First-principles data

a-GaZnO (Ga:Zn = 5:1), O atom (bonded to 3 Ga; 2.40 Å from the defect) at interstitial H (charge -1; as H on metal; nearest metals Ga at 1.5 Å, Ga at 2.0 Å, Ga at 3.2 Å, Zn at 3.3 Å and Ga at 3.6 Å) | r²SCAN (remark: such values missed their lab check; a learned potential made the glass; usually not the lowest form at this charge; includes a lasting rearrangement of the glass) | oxygen-17 quadrupolar coupling C_Q: 5.98 MHz | EFG tensor asymmetry: 0.24
free-standing rock-salt (Fm-3m) ZnO(110) slab with 7 cation layers, clean surface | PBEsol on r2SCAN+rVV10 geometries (remark: not checked against measurements) | energy of the crystal that it was cut from relative to the bulk wurtzite (P63mc) phase: 226.5 meV per cation
hydroxylated α-Al2O3(0001) with 15.3 bridging OH/nm², reaction (O)2AlEt* + H2O → (O)2Al(OH)* + C2H6 (co-reactant's ligand exchange; following O-H* + AlEt3 → O-AlEt2* + C2H6 and then O-H* + O-AlEt2* → (O)2AlEt* + C2H6; the grafted Al is bonded to one Al, two O and one OH of the surface), A = 1.37 nm² per surface cell | RPBE//r2SCAN+rVV10 (remark: r2SCAN+rVV10 missed its lab check on barriers; a higher saddle may lie on the way; the saddle covers only a later part of the step) | E_a from the adsorbed state: 0.99 eV | relative energy of the transition state (zero = separated reactants): 0.73 eV | reverse activation barrier measured from the adsorbed final state: 1.53 eV
gas-phase reaction SeMe(NCO) → SeMe + NCO | PBE0-D3(BJ) | Se-N bond distance to the departing ligand in the reactant complex: 1.837 Å | cumulative Wiberg-Mayer bond order of the leaving ligand to the remaining fragment: 0.85 | relaxed force constant of the dissociating bond: 281 N/m | Σq_Bader over the atoms of the leaving ligand, reactant state: -0.52 e | vertical electronic dissociation energy (unrelaxed fragments): 282 kJ mol⁻¹
cubic ZrN [Fm-3m], H at a vacancy trap on the N sublattice, hydrogen with 6 Zr in its first coordination shell | r²SCAN | partial charge on hydrogen from Bader analysis: -0.93 e | hydrogen atomic volume V from Bader partitioning: 7.4 Å³
In-Ga-Zn oxide (amorphous, 5:1:6 metal atomic ratio), Zn atom (bonded to 4 O; 3.05 Å from the defect) at interstitial H (charge +1; as a hydroxyl; nearest metals Zn at 2.5 Å, In at 2.5 Å, Ga at 2.6 Å, Zn at 2.7 Å and Zn at 3.0 Å) | r²SCAN (remark: such values missed their lab check; a learned potential made the glass; includes a lasting rearrangement of the glass) | C_Q(⁶⁷Zn): 14.6 MHz | EFG tensor asymmetry: 0.80
amorphous In-Ga oxide (In:Ga = 3:1), In atom (neighbours O at 2.04, 2.14, 2.22 and 2.23 Å; nearest metal Ga at 3.17 Å; 1.97 Å from the defect) with the most spin in its sphere at an O vacancy (charge +1; the missing O was bonded to 4 In; nearest metals In at 2.0 Å, In at 2.3 Å, In at 2.6 Å, In at 3.4 Å and In at 3.9 Å) | LAK on r2SCAN geometries (remark: not checked against measurements; a learned potential made the glass; it may ionize in a larger cell; the isotropic part lacks core polarization; this form is never the stable one in HSE06) | A_iso(¹¹⁵In): 1999 MHz | ¹¹⁵In hyperfine interaction along the principal axis of weakest coupling: 1928 MHz | principal hyperfine parameter A_ii of ¹¹⁵In (second largest in magnitude): 1930 MHz | ¹¹⁵In HFCC (largest-magnitude principal component): 2139 MHz
Nb_Mo-V_Se defect pair in a free-standing 2H-MoSe2 monolayer | rev-vdW-DF2 (remark: a lower bound, as the guest's own compounds aren't counted; not checked against measurements) | formation energy in charge state 0, Mo-rich conditions, with Nb in equilibrium with bcc Nb: 1.31 eV | formation energy in charge state 0, Se-rich conditions, with Nb in equilibrium with bcc Nb: 0.38 eV
α-PbO2-structured TiO2 with 1 Ti replaced by Sc and 1 O replaced by F in a cell of 8 formula units, lowest-energy configuration found, zero stress, space group P1 | r2SCAN+rVV10 (remark: not checked against measurements; the α-PbO2-type cell's phonons weren't tested) | shortest lattice parameter: 4.573 Å | median cell edge length: 4.934 Å | length of the longest unit-cell vector: 5.527 Å | cell volume divided by the number of formula units: 31.17 Å³ | maximum ionic displacement relative to the ideal sites: 0.18 Å
α-In2Se3-type monolayer of In2S3 in its polar form, the polar form is taken with its fourfold metal below and sixfold above, in an applied vertical field D/ε0, positive upward, atoms held fixed, steps are vacuum above minus below, without the applied field's own drop | LDA (remark: not checked against measurements) | dipole potential step at E_ext = -2 V/nm: -3088.4 mV | dipole potential step at E_ext = -1 V/nm: -2310.0 mV | dipole potential step at E_ext = -0.4 V/nm: -1842.7 mV | dipole potential step at E_ext = 0 V/nm: -1531.1 mV | dipole potential step at E_ext = 0.4 V/nm: -1219.4 mV | dipole potential step at E_ext = 1 V/nm: -751.7 mV
bare W(110), reaction [C5H14NSi]* + AlCl3 → Cl* + [C5H14NSi]AlCl2* at a full inhibitor layer of (dimethylamino)trimethylsilane (bound by SiMe3(NMe2) → SiC5H14N* + ½ H2; 2.0 per nm²), 1.48 nm² cell, gas at 10 Pa | transition-state theory on optB88-vdW//r2SCAN+rVV10 (remark: not checked against measurements; a higher saddle may lie on the way; from a constrained structure, not a true saddle; with estimated vibrations) | log10 k_fwd (k_fwd in s⁻¹, adsorbed reactant) at 250 °C: -6.3
H-terminated Si(001)-(2×1) with rebonded SB steps, reaction PH3(g) + H* → PH2* + H2(g) (exchange with a surface group; the two bonds swap partners) at a surface Si atom that is rebonded to a step, A = 4.73 nm² per surface cell | transition-state theory on ωB97M-V//r2SCAN+rVV10 (remark: not checked against measurements) | log10 of the rate in s⁻¹ per unoccupied site for gas-phase reactant at 1 Torr crossing the barrier at 400 °C: -14.3 | log10 of the rate in s⁻¹ per unoccupied site for gas-phase reactant at 1 Torr crossing the barrier at 600 °C: -10.3 | log10 of the rate in s⁻¹ per unoccupied site for gas-phase reactant at 1 Torr crossing the barrier at 800 °C: -7.7 | log10 of the rate in s⁻¹ per unoccupied site for gas-phase reactant at 1 Torr crossing the barrier at 1000 °C: -5.9 | log k (base 10, s⁻¹) referenced to the adsorbed state, T = 400 °C: -7.0 | log k (base 10, s⁻¹) referenced to the adsorbed state, T = 600 °C: -2.6
Er-doped tetragonal (P42/nmc) HfO2 with Er on 6.25% of cation sites and compensating vacancies on 1.56% of O sites, σ = 0, single SQS configuration, Hf30Er2O63 | r2SCAN+rVV10 (remark: this method missed its lab check) | E − E_Pca2_1: 41.4 meV per formula unit
gaseous Mo(NMe2)3⁺, triplet, cation of: tris(dimethylamido)molybdenum | r2SCAN-D4//ωB97X-D3(BJ) (remark: a ground state's spin is unsure) | electronic energy of the singlet state with respect to the triplet state: 0.31 eV
elementary step Ti(C2H5)Br3* + * → Ti(C2H4)Br3* + H* on Al3Ti(110) with Al termination | optB88-vdW//rev-vdW-DF2 (remark: the same calculation in rev-vdW-DF2 missed its lab check) | intrinsic activation energy of the surface step, from the adsorbed reactant: 1.54 eV
Si3N4 (amorphous, 4.3 NH2 + 4.3 NH per nm²), In atom (bonded to 3 C, and to N of the surface) of intact adsorbed InMe3, at a coverage of 0.86/nm² | r2SCAN ΔSCF on r2SCAN+rVV10 geometries (remark: not checked against measurements; one small patch, and a learned potential made the glass; the surface is metastable, as it has a lower form; at best metastable, as a reacted form is lower) | ΔBE(In 3d5/2) vs. In bonded to 3 C in InMe3(g): -2.62 eV | initial-state part of the In 3d5/2 shift (relative to In bonded to 3 C in gaseous InMe3): -1.43 eV | final-state (screening) part of the In 3d5/2 shift (relative to In bonded to 3 C in gaseous InMe3): -1.19 eV
wurtzite GaN [P63mc], Ta on Ga's site, in its lowest form at each charge | HSE06 (remark: not checked against measurements) | (+2/+1) CTL above the VBM: 2.95 eV | d(E_T − E_V)/dp, +2/+1 level: -4 meV/GPa | pressure coefficient of the energy separation from the (+2/+1) level up to the CBM: 42 meV/GPa
amorphous InGaZnO4 of low density (5.53 g/cm³), Ga atom (bonded to 4 O; 3.51 Å from the defect) at an O vacancy holding two H (charge +2; as one H on metal and a hydroxyl; the missing O was bonded to 1 In, 1 Ga and 1 Zn; nearest metals Zn at 1.9 Å, In at 2.1 Å, Ga at 2.7 Å, Zn at 3.4 Å and Zn at 3.4 Å) | HSE06 on r2SCAN geometries (remark: such values missed their lab check; a learned potential made the glass) | ⁷¹Ga quadrupolar coupling constant C_Q: -29.9 MHz
Al adatom layer on Al/Rh-terminated RhAl(110), in-plane cell area 1.01 nm² | optB88-vdW//rev-vdW-DF2 (remark: not checked against measurements; lies above a mixture of thinner and denser layers in rev-vdW-DF2) | adlayer formation energy per adsorbate at 5.9/nm², with bulk Al as the reference state: -0.44 eV | adlayer formation energy per adsorbate at 7.9/nm², with bulk Al as the reference state: -0.42 eV | adlayer formation energy per adsorbate at 9.9/nm², with bulk Al as the reference state: -0.40 eV
In-Ga-Zn oxide (amorphous, 1:3:2 metal atomic ratio), In atom (neighbours O at 2.12, 2.12, 2.15, 2.18 and 2.20 Å; nearest metal Ga at 2.97 Å; 3.4 Å from the defect) at an O vacancy holding two H (charge +1; as two H on metals; the missing O was bonded to 1 In, 1 Ga and 2 Zn; nearest metals Ga at 1.7 Å, Zn at 1.9 Å, Zn at 2.3 Å, In at 2.8 Å and Zn at 3.5 Å) | r²SCAN (remark: a learned potential made the glass; this method's Ga and In couplings were 30 to 70% too small in two measured radicals; the isotropic part lacks core polarization; this form is never the stable one in HSE06) | A_iso(¹¹⁵In): -6.5 MHz | ¹¹⁵In hyperfine interaction along the principal axis of weakest coupling: -1.7 MHz | principal hyperfine parameter A_ii of ¹¹⁵In (second largest in magnitude): -8.4 MHz | ¹¹⁵In HFCC (largest-magnitude principal component): -9.5 MHz
a-InZnO (In:Zn = 1:3), In atom (neighbours O at 2.10, 2.10, 2.12, 2.21 and 2.27 Å; nearest metal Zn at 3.26 Å; 2.6 Å from the defect) at an O vacancy (charge +1; the missing O was bonded to 2 In and 2 Zn; nearest metals In at 1.8 Å, Zn at 2.3 Å, In at 2.6 Å, Zn at 3.2 Å and Zn at 3.3 Å) | HSE06 on r2SCAN geometries (remark: not checked against measurements; a learned potential made the glass; it may ionize in a larger cell; this method's Ga and In couplings were 30 to 70% too small in two measured radicals; the isotropic part lacks core polarization; this form is never the stable one in HSE06) | A_iso(¹¹⁵In): 97.0 MHz | ¹¹⁵In hyperfine interaction along the principal axis of weakest coupling: 90.0 MHz | principal hyperfine parameter A_ii of ¹¹⁵In (second largest in magnitude): 91.0 MHz | ¹¹⁵In HFCC (largest-magnitude principal component): 111 MHz
(0001)-oriented AlN with NH2 (θ = 0.75) and NH3 (θ = 0.25) on separate top Al atoms, after F-for-NH2 substitution at an areal density of 6.0 × 10¹⁴ cm⁻², surface area of 1.00 nm² per cell | r2SCAN+rVV10 (remark: the polar slab has an unscreened field) | mean atoms-in-molecules (AIM) charge by Bader partitioning for added F with Al coordination number 1: -0.90 e | d_F-Al (avg.), added F bound to 1 Al: 1.694 Å
SiO2(101) surface in the α-cristobalite phase with a silanol number of 4.9 OH/nm² (single silanols), etch step (*CH2)(*O)2SiF + HF(g) + H2O(g) → (*CH2)(*O)SiF2 + *OH + H2O(g) (HF breaking the Si-O back bond, with H2O as the proton's relay; CH2 in place of one of the site's O neighbours), simulation cell of 1.63 nm² | transition-state theory on HSE06-D3(BJ)//r2SCAN+rVV10 (remark: r2SCAN+rVV10 missed its lab check on barriers; the products lie above the transition state) | decadic logarithm of the barrier-crossing rate constant in s⁻¹ from the adsorbed state at 25 °C: -15.1 | decadic logarithm of the barrier-crossing rate constant in s⁻¹ from the adsorbed state at 250 °C: -4.0 | decadic logarithm of the barrier-crossing rate constant in s⁻¹ from the adsorbed state at 600 °C: 1.8
gas-phase dissociative ionization e⁻ + SiF4(PMe3) → SiF3(PMe3) + F⁺ + 2 e⁻ | ωB97M-V//ωB97X-D3(BJ) (remark: not checked against measurements) | E_th (thermochemical, 0 K): 24.03 eV
interstitial O at a high-Σ asymmetric grain boundary in bcc Mo (Σ75, (3 -4 0)/(2 -11 10), 52.2°), stability rank 11 (of 142 sites, from the most stable down) by ML interatomic potential, 0.67 solute atoms per nm² of area | RPBE (remark: not checked against measurements) | energy of segregation from the most favorable bulk Mo site (negative for exothermic segregation): -2.11 eV
gas-phase reaction AsH3 → AsH2 + H | PBE0-D3(BJ) | As-H bond distance to the departing ligand in the reactant complex: 1.518 Å | cumulative Wiberg-Mayer bond order of the leaving ligand to the remaining fragment: 1.00 | relaxed force constant of the dissociating bond: 284 N/m | Σq_Bader over the atoms of the leaving ligand, reactant state: -0.27 e | vertical electronic dissociation energy (unrelaxed fragments): 320 kJ mol⁻¹
gas-phase dissociation Fe(C2Me2)(CO)3 → Fe(C2Me2)(CO)2 + CO, C2Me2: 2-butyne | PBE0-D3(BJ)//ωB97X-D3(BJ) (remark: not checked against measurements; the double hybrid and the other functionals disagree) | D_0: 1.27 eV
fcc Ir(111) / Rh2Si-terminated MnP-type RhSi(101) junction, bottom layer first, 12 lower to 3 upper surface cells, strain at most 1.8%, close-packed rows parallel | r²SCAN (remark: this method missed its lab check; an idealized interface) | work of adhesion between lower iridium and upper RhSi: 3.67 J/m2
orthorhombic NbIr [Pmma], r2SCAN-relaxed structure, b < c < a | r2SCAN + Boltzmann transport with a constant mean free path (remark: not checked against measurements) | [ρ(B) − ρ(0)]/ρ(0) (orbital, B ⊥ J, mean of three axes, Bλ = 100 T nm): 2.4 % | [ρ(B) − ρ(0)]/ρ(0) (orbital, B ⊥ J, mean of three axes, Bλ = 1000 T nm): 43 % | longitudinal Lorentz-force magnetoresistance Δρ/ρ_0 (three-axis mean, B × mean free path = 100 T nm): 0.62 % | longitudinal Lorentz-force magnetoresistance Δρ/ρ_0 (three-axis mean, B × mean free path = 1000 T nm): 9.6 %
first intermediate in the aqueous cleavage of the Si-Ge bond of Si(GeH3)F2-GeH3 (a cluster model of SiGe) by water, 3 further explicit waters, in pure water, associative path; at this point: adduct | B3LYP-D4/C-PCM | Si–Ge(leaving group) distance: 2.401 Å | Si–O distance to the incoming group: 1.715 Å | ∠(new ligand–central atom–leaving group): 119 degrees
the aqueous equilibrium [Sc(OH)(H2O)5]²⁺ ⇌ [Sc(OH)2(H2O)4]⁺ + H⁺ | r2SCAN-D4/SMD//B3LYP-D4 with no outer waters and a literature proton hydration energy (remark: the same calculation in ωB97M-V/SMD missed its lab check; the method's mean absolute error on like measurements is 4.0 log units; a structure keeps a stray imaginary mode) | dissociation constant (pKa, 25 °C): 3.4
gas-phase dissociative electron attachment e⁻ + Si(iPr)4 → Si(iPr)3 + iPr⁻ | B2GP-PLYP-D3(BJ)//ωB97X-D3(BJ) (remark: not checked against measurements) | E_th (thermochemical, 0 K): 3.77 eV